Within r²SCAN, aluminum-doped, cation-deficient Zn0.67Mg0.33O, hexagonal BN-like polymorph with planarity enforced, 4.17% dopant and 2.08% compensating vacancies on cation sites (no applied stress, one SQS realization with cell contents Zn29Mg16Al2O48) (remark: not checked against measurements) is found to have an a of 3.438 Å and a cell length c of 4.326 Å.
layered hexagonal (held flat) AlN with Mg on 16.7% of the cation sites and Si on 16.7% of the cation sites (clamped to the wurtzite phase's (0001) plane at 0% biaxial strain, one quasi-random Al32Mg8Si8N48 cell) was studied in r2SCAN+rVV10 (remark: not checked against measurements), where its a equals 3.116 Å and its cell length c equals 4.445 Å.